Formula  Case  Functional  Remark  Result
reconstructed β-Si3N4(0001) without any termination  one impact of a neutral 25 eV C atom, perpendicular impact on a slab at 0 K, lateral offsets of 1.78 Å from N lying 0.8 Å below the uppermost host atom and 0.46 Å from Si lying 1.9 Å below it, depth negative above that atom  r2SCAN molecular dynamics  one trajectory, not a mean  instantaneous penetration depth of the projectile at 0.4 fs -1.76 Å; instantaneous penetration depth of the projectile at 3.6 fs -1.13 Å; instantaneous penetration depth of the projectile at 6.7 fs -0.50 Å; instantaneous penetration depth of the projectile at 9.8 fs 0.13 Å; instantaneous penetration depth of the projectile at 13.4 fs 0.77 Å; instantaneous penetration depth of the projectile at 14.5 fs 0.86 Å
Si(111), with one H on each top Si atom, after 7.8 exchanges per nm² of H for F  one impact of a neutral 50 eV Ar atom, incident along the normal, on a line that passes 1.72 Å from F 1.6 Å above the top and 1.72 Å from Si at the top, slab at 0 K, depths below the host's highest atom, negative above it  r2SCAN molecular dynamics  the slab is thin for this impact; one trajectory, not a mean  instantaneous penetration depth of the projectile at 0.8 fs -4.33 Å; instantaneous penetration depth of the projectile at 5 fs -3.68 Å; instantaneous penetration depth of the projectile at 9.2 fs -3.03 Å; instantaneous penetration depth of the projectile at 13.4 fs -2.39 Å; instantaneous penetration depth of the projectile at 17.7 fs -1.75 Å; instantaneous penetration depth of the projectile at 22.1 fs -1.12 Å
bare W(100)  one impact of a neutral 25 eV He atom, incident along the normal, on a line that passes 1.21 Å from W at the top and 1.58 Å from W at the top, slab at 0 K, depths below the host's highest atom, negative above it  r2SCAN molecular dynamics  the slab is thin for this impact; one trajectory, not a mean  instantaneous penetration depth of the projectile at 12.8 fs 0.56 Å; instantaneous penetration depth of the projectile at 15.2 fs 1.19 Å; instantaneous penetration depth of the projectile at 54.7 fs 8.28 Å; instantaneous penetration depth of the projectile at 69.3 fs 7.34 Å; instantaneous penetration depth of the projectile at 106.1 fs 9.18 Å; instantaneous penetration depth of the projectile at 210.7 fs 8.88 Å
Si0.5Ge0.5(100)-2×1 passivated with one chlorine atom per dimer atom  one impact of a neutral 50 eV Ar atom, 55° from the surface normal, b = 1.64 Å from Cl (2.0 Å above the top) and b = 1.44 Å from Cl (1.9 Å above the top), T_slab = 0 K, depth below the uppermost host atom, negative above  r2SCAN molecular dynamics  one trajectory, not a mean  instantaneous penetration depth of the projectile at 106.4 fs -4.90 Å
bare TiN(100)  one impact of a neutral 25 eV F atom, incident along the normal, aimed at a point 0.1 Å from the highest Ti atom, on a line that passes 0.10 Å from Ti 0.2 Å below the top and 0.10 Å from N 2.2 Å below the top, slab at 0 K, depths below the host's highest atom, negative above it  r2SCAN molecular dynamics  one trajectory, not a mean  instantaneous penetration depth of the projectile at 0.5 fs -2.91 Å; instantaneous penetration depth of the projectile at 4.2 fs -2.28 Å; instantaneous penetration depth of the projectile at 7.9 fs -1.65 Å; instantaneous penetration depth of the projectile at 12.5 fs -0.95 Å; instantaneous penetration depth of the projectile at 13.3 fs -0.90 Å; instantaneous penetration depth of the projectile at 21.5 fs -1.47 Å
Cu(111) with 9.1 nm⁻² of Cl added to the clean surface  one impact of a neutral 15 eV Ar atom, polar angle 0°, aim offset 0.1 Å from the middle of the largest open gap between the top atoms, incoming line 0.09 Å from Cu (0.5 Å below top) and 1.39 Å from Cu (2.5 Å below top), 0 K substrate, depths below the host's highest atom, negative above it  r2SCAN molecular dynamics  one trajectory, not a mean  instantaneous penetration depth of the projectile at 79.6 fs -2.06 Å; instantaneous penetration depth of the projectile at 98.3 fs -2.71 Å; instantaneous penetration depth of the projectile at 116.6 fs -3.36 Å; instantaneous penetration depth of the projectile at 134.8 fs -4.01 Å